Calculated properties

Calculations on a substitutional Zn impurity at the Cu site (ZnCu) in Au2Cu (P-3m1, trigonal) (1/9 substitution) with PBE yield a DOS within ~0.4 eV of EF of 0.284 states/eV per atom.
Calculations on MnNbBr6 (P-31m) with vdW-DF-C09 yield a single-crystal elastic constant C44 of 9.52 GPa, a largest local spin magnetic moment μ_spin of 4.062 μB and a Poisson's ratio (Voigt–Reuss–Hill average) of 0.229.
With r2SCAN, we obtain for the (110) surface plane of magnesium monoxide (MgO) (d_slab = 4.5 Å) a computed direct gap Eg,dir of 1.889 eV. Experiment gives bulk MgO (rocksalt, Fm-3m) a band gap of 7.5 eV (direct).
With LDA, we obtain for a 2D form of ZnSiCl6 an electron affinity of 3.92 eV.
Calculations on the (100) Al3NAs2 surface (I-4m2, tetragonal) (d_slab = 9.4 Å) with PBE yield an electron affinity of 4.23 eV.
With PBE, we obtain for the (11-20) W2MoN3 surface (P-6m2, hexagonal) (d_slab = 7.1 Å) (remark: doubtful: it includes the strain energy of another functional's geometry) a γ_surf of 1.94 J/m2.
Calculations on the (110) surface of ZnO (F-43m) (9.8 Å film) with LDA yield an ionization energy of 6.41 eV. In the lab, ZnO (P63mc) shows an ionisation energy of 7.47 eV (valence band maximum relative to vacuum).
Calculations on a neutral O vacancy (site 1 of 3) in Sn3GeO8 (Cmmm) (48-atom cell) with PBEsol yield a mean radial displacement of the defect's first coordination shell (positive outward) of -0.088 Å and a greatest distance moved by any host atom of 0.152 Å.
Calculations on HgZn2Te3 (P3m1) with PET-OMat-S+D3(BJ) (machine-learned potential) yield a heat of formation of -0.27 eV per atom.
Calculations on MgCd2HgTe4 (Amm2) with PBE yield an atomic volume of 35.9 Å³ per atom.
With HSE06@PBE, we obtain for the (0001) surface of alpha-Ga2O3 (R-3c) (4.5 Å film) a computed direct gap Eg,dir of 4.040 eV. Measurements on bulk Ga2O3 (α (corundum), R-3c) find a smallest direct gap of 5.3 eV.
With PBE, we obtain for Fe2P-type Pt2Ge (P-62m) an a-axis lattice constant of 6.825 Å, a unit cell dimension c of 3.529 Å, a mass per unit volume of 16.20 g/cm^3, an avg. NN distance rNN of 2.514 Å and a smallest interatomic separation of 2.462 Å. In the lab, it shows a = 6.683, c = 3.527 Å (Fe2P type).